Calculations on a sheet of TaNbS2Se2 with PBEsol yield an enthalpy of formation of -0.98 eV/atom.

Calculations on WSiC2 (space group P3m1) with MACE-MPA-0 (machine-learned potential) yield a lowest zone-center optical phonon frequency (negative if imaginary) of 12.11 cm⁻¹.

Calculations on Mg2Ti3O8 (space group P63mc) with r2SCAN+rVV10 (remark: doubtful: it includes the strain energy of another functional's geometry) yield an enthalpy of formation of -3.29 eV/atom.

Calculations on orthorhombic PbCoH3 (space group Cmcm, #63) (external pressure of 1 GPa) with r2SCAN yield a density of states within about 0.2 eV of the Fermi energy of 0.441 states/eV per atom.